DFT results

(11-20)-oriented ScZn2Te3H surface (space group #187), 7.8 Å film
functional: r²SCAN
ionization potential: 5.45 eV

(001)-oriented Al4GeO8 surface (space group #12), 22.8 Å film
functional: HSE06@PBE
ionization potential: 7.89 eV

WMoO4 (space group #8), free-standing 2D crystal, 3 layers
functional: PBE+D3(BJ)
ionization potential: 6.28 eV

LiCuS2 (space group Pnnm), (100) surface, 11.7 Å film
functional: GGA-PBE
ionization potential: 6.02 eV

Ga2TeSe (space group #156), free-standing 2D crystal, 4 layers
functional: PBE+D3(BJ)
ionization potential: 4.72 eV

ZnCl2 (space group #166), free-standing 2D crystal, 1 layer
functional: rev-vdW-DF2
ionization potential: 7.96 eV

galena (PbS) (space group #225), (001)-oriented surface, 18.0 Å film
functional: r²SCAN
ionization potential: 4.58 eV
observed: PbS (Fm-3m): ionisation energy 5 eV (photoemission threshold)

(110)-oriented InAlN2 surface (space group #122), 8.3 Å film
functional: GGA-PBEsol
ionization potential: 5.31 eV